Computed values

| crystal | symmetry | theory | bulk modulus B0 [GPa] |
|---|---|---|---|
| tantalum niobium phosphide (TaNbP2) | No. 44 | PET-MAD-S 1.6 (machine-learned potential) | 170 |